Simulation summary

## amorphous form of InGaZnO4, O atom (bonded to 1 In, 1 Ga and 1 Zn; 3.51 Å from the defect) at an O vacancy (charge +2; the missing O was bonded to 1 Ga and 2 Zn; nearest metals Zn at 2.3 Å, Zn at 3.0 Å, Ga at 3.4 Å, Zn at 3.5 Å and Ga at 3.6 Å)
LAK on r²SCAN geometries results
remark: such values missed their lab check; a learned potential made the glass; includes a lasting rearrangement of the glass
quadrupole coupling C_Q of ¹⁷O: 4.43 MHz